Simulation summary

## RuSi (Pm-3m), in compression along [110], other stresses relaxed
r2SCAN meta-GGA results
remark: run without spin, though a magnetic state lies lower at the highest stress; past the first instability in r2SCAN
Ru–Ru distance for the most elongated neighbor pair under 10% compressive strain: 3.006 angstrom
Ru–Ru distance for the most elongated neighbor pair under 12% compressive strain: 3.065 angstrom
Ru–Ru distance for the most elongated neighbor pair under 12.9% compressive strain: 3.101 angstrom
Ru–Ru distance for the most elongated neighbor pair under 14% compressive strain: 3.148 angstrom
Ru–Ru distance for the most elongated neighbor pair under 16% compressive strain: 3.245 angstrom